Simulation summary

rhombohedral Ge3Si5C5Sn3 [R3m]
functional: PET-OMat-S (machine-learned potential)
lowest zone-center optical phonon frequency (negative if imaginary): 41.63 1/cm

rhombohedral Li4AuCuSb2 [R3m], under biaxial strain of +3% in the (0001) plane
functional: GGA-PBEsol
lowest zone-center optical phonon frequency (negative if imaginary): 32.93 1/cm

orthorhombic TiWNb5Ru7 [Amm2]
functional: PET-OMat-S (machine-learned potential)
lowest zone-center optical phonon frequency (negative if imaginary): -70.20 1/cm

KRbCr2O3 [R-3m]
functional: CHGNet 0.3.0 (machine-learned potential)
lowest zone-center optical phonon frequency (negative if imaginary): -792.1 1/cm

zinc-blende ZnS [F-43m], +1.5% uniaxial strain along [111], other dimensions held
functional: GGA-PBEsol
lowest zone-center optical phonon frequency (negative if imaginary): 270.2 1/cm
average high-frequency dielectric constant: 6.075
n∞ (orientational average): 2.465
measured: unstrained ZnS (zincblende, F-43m): electronic permittivity 5.14, refractive index 2.37 (average index)

tetragonal ordered CaHf0.5Zr0.5O3 [P4/mmm]
functional: GGA-PBE
lowest zone-center optical phonon frequency (negative if imaginary): -165.0 1/cm

hexagonal TlGaS2 [P-6m2]
functional: PBE+D3(BJ)
lowest zone-center optical phonon frequency (negative if imaginary): 19.72 1/cm

AlB5N3P3 [C2]
functional: GFN1-xTB (tight binding)
lowest zone-center optical phonon frequency (negative if imaginary): -136.7 1/cm

hexagonal Li6CS [P-6m2]
functional: GGA-PBE
lowest zone-center optical phonon frequency (negative if imaginary): 88.79 1/cm

hexagonal ordered InSe0.5S0.5 [P-6m2]
functional: PBE+D3(BJ)
lowest zone-center optical phonon frequency (negative if imaginary): 18.91 1/cm

orthorhombic ordered HfSi0.75Ge0.25 [Cmmm]
functional: PET-OMAD-S (machine-learned potential)
lowest zone-center optical phonon frequency (negative if imaginary): 89.01 1/cm

WSiC2 [P63mc], -1.5% biaxial strain in the (0001) plane
functional: PET-OMat-S (machine-learned potential)
lowest zone-center optical phonon frequency (negative if imaginary): 54.04 1/cm

orthorhombic ordered Hf0.5Zr0.5GeO4 [Amm2]
functional: MACE-MPA-0 (machine-learned potential)
lowest zone-center optical phonon frequency (negative if imaginary): -79.06 1/cm

ZnGeCl6, two-dimensional (2D) nanosheet, constrained to the ZnGeBr6 lattice
functional: PET-OMAD-S (machine-learned potential)
lowest zone-center optical phonon frequency (negative if imaginary): 65.79 1/cm

trigonal ordered Cd0.5Hg0.5S0.5Te0.5 [P3m1]
functional: revPBE
lowest zone-center optical phonon frequency (negative if imaginary): 20.15 1/cm

Mo3W5N8 [C2/m]
functional: PET-OMat-S (machine-learned potential)
lowest zone-center optical phonon frequency (negative if imaginary): -77.33 1/cm